DFT results

formula, space group, system, method, result, measured
tetragonal Pb2OF2, No. 137, -, r²SCAN with independent particles and HSE06's gap, Abbe number 20.5; polarization anisotropy of the absorption onset 0.20 eV; IPA optical dielectric constant 4.00; theoretical maximum solar cell efficiency for a film 500 nm thick 0.0 %; optical absorption coefficient α at 589 nm 0.00 per μm, -
monoclinic Ag2Ga2TeSe3, No. 5, temperature: 300, "Boltzmann equation in PET-MAD, on a structure that the potential relaxed and DFT didn't", "average κL at 300 K (MLIP, BTE) 0.889 W m⁻¹ K⁻¹; κph at 300 K along the most thermally conductive direction, from the BTE using a machine learning potential (MLP) 1.01 W m⁻¹ K⁻¹; LTC in the most thermally resistive direction at 300 K from the phonon Boltzmann equation with MLIP force constants 0.82 W m⁻¹ K⁻¹; ratio of κL along the most conductive direction to that along the least conductive at 300 K (Boltzmann transport, ML interatomic potential) 1.23; direction-averaged LTC in the isotopically pure limit at 300 K (MLP-based phonon BTE) 0.89 W m⁻¹ K⁻¹; average phonon linewidth-to-frequency ratio at 300 K from the Boltzmann transport equation with a machine-learned interatomic potential 4.45 %", -
2H-aluminium nitride, -, -, r²SCANh, static dielectric constant 8.0, static permittivity 8.5 (hexagonal)
monoclinic silicon diphosphate, -, -, r²SCAN+rVV10, modulus of elasticity in shear 79 GPa; elastic modulus 172 GPa, -
ScRhGa3, Pnma, (001) surface, r²SCAN, work function Φ 3.71 eV, -
trigonal NaNiIO6, No. 149, -, "AMSET without the carriers' screening of phonons (r²SCAN's bands fitted to HSE06's, with spin-orbit coupling)", "μh (AMSET, 600 K) 0.0 cm²/(V s); peak thermoelectric power factor (PF) for holes calculated with AMSET at 600 K 2.8 μW/(cm K²); AMSET thermopower at 600 K for 10¹⁹ cm⁻³ hole doping 663 μV/K; dimensionless figure of merit at 600 K, optimized over hole concentration, for an assumed phonon thermal conductivity 0.16; AMSET hole mobility along the second-best axis at 600 K 0.0 cm²/(V s); 1/τ_POP (holes, pure crystal, 600 K) 653.4 per ps", -
monoclinic BaSc2F8, No. 12, (11-1) face, r²SCAN, surface energy σ 0.49 J/m2, -
monoclinic PbGeSe2, No. 6, -, HSE06, calculated direct band gap 0.95 eV, -
ZrTiInN, P-3m1, (01-11) surface, r²SCAN, work function Φ 3.89 eV, -
tetragonal CuAlTe2 (copper aluminium ditelluride), No. 122, -, "AMSET without the carriers' screening of phonons (r²SCAN's bands fitted to HSE06's, with spin-orbit coupling)", "electron mobility at 600 K (AMSET) 79 cm²/(V s); n-type PF_max at 600 K calculated with AMSET 58.8 μW/(cm K²); n-type Seebeck coefficient S (10¹⁹ cm⁻³, 600 K, AMSET) -447 μV/K; ZT at optimal n-type doping (T = 600 K, assumed κL) 1.49; second-best-axis μn at 600 K computed with AMSET 73 cm²/(V s); 1/τ_POP (electrons, pure crystal, 600 K) 40.6 per ps", -
MnTaO4, P-1, -, r²SCAN+U, ΔEf -2.71 eV/atom, -
tetragonal YPdAu2, No. 123, spin-orbit: if heavy, "Eliashberg theory (on r²SCAN's linear response, with PBEsol's spin-orbit correction)", "isotropic Eliashberg Tc 1.3 K; anisotropic Eliashberg Tc with the r2SCAN functional (incl. SOC correction, if any) 1.4 K; electron-phonon coupling strength 0.74; Allen-Dynes logarithmic average frequency ωln (r2SCAN, any SOC correction included) 4.1 meV; Sommerfeld coefficient γ (r2SCAN, SOC-corrected where applicable) 8.41 mJ/(mol K²); London magnetic penetration depth of the defect-free crystal (r2SCAN plus any SOC correction) 48 nm", -